First-principles data

Within r²SCAN+rVV10, P4S3 in Pnma is found to have a me* along c of 0.71 m_0, an electron mass parallel to the a-axis of 2.0 m_0 and an electron mass parallel to the b-axis of 2.4 m_0.
orthorhombic Ca4Mn2O7 in Cmce was studied in r²SCAN+U, where its me* along c equals 13 m_0 and its electron mass parallel to the b-axis equals 32 m_0.
triclinic C14H14ClN in P-1 was studied in r²SCAN+rVV10, where its me* (7° from [111]) equals 1.1 m_0, its me* (18° from [1−1−1]) equals 6.0 m_0 and its me* (19° from [11−1]) equals 38 m_0.
Within r²SCAN+U, triclinic Mg7FeSi4O16 in P-1 is found to have an electron effective mass at 4° from the normal to the ac plane of 9.3 m_0 and an electron effective mass in a direction tilted 4 degrees from the a axis of 16 m_0.
monoclinic Ba2Ti3S8 in C2/m was studied in r²SCAN+rVV10, where its electron mass parallel to the b-axis equals 0.65 m_0, its me* (4° from [10−1]) equals 5.6 m_0 and its electron effective mass at 24° from the normal to the ab plane equals 9.9 m_0.
triclinic Li2Fe4O3F8 in P-1 was studied in r²SCAN+U, where its electron effective mass me* at 2° from c equals 31 m_0.
Within r2SCAN meta-GGA, arsenopyrite-type OsAsS is found to have an electron effective mass in a direction tilted 4 degrees from the a axis of 0.82 m_0, an electron mass parallel to the b-axis of 1.7 m_0 and an electron effective mass at 4° from the normal to the ab plane of 2.3 m_0.
Within r2SCAN meta-GGA, monoclinic Li4ThSe4 in C2/m is found to have an electron mass parallel to the b-axis of 0.64 m_0 and an electron mass parallel to the a-axis of 1.3 m_0.
Within r²SCAN+rVV10, monoclinic Rb3Ho2SbTe6 in C2/m is found to have an electron effective mass at 5° from the normal to the ab plane of 0.83 m_0, an electron effective mass in a direction tilted 5 degrees from the a axis of 1.6 m_0 and an electron mass parallel to the b-axis of 2.3 m_0.
rhombohedral AcMgGeI in R-3m was studied in r²SCAN+rVV10, where its mn* parallel to the (001) plane equals 0.51 m_0 and its me* along c equals 0.84 m_0.
orthorhombic SrTa2N4 in Cmcm was studied in r2SCAN meta-GGA, where its electron mass parallel to the a-axis equals 0.28 m_0, its electron mass parallel to the b-axis equals 0.71 m_0 and its me* along c equals 0.89 m_0.
orthorhombic Ba4TeS3 in Cmmm was studied in r²SCAN+rVV10, where its me* along c equals 0.42 m_0, its electron mass parallel to the a-axis equals 0.43 m_0 and its electron mass parallel to the b-axis equals 0.49 m_0.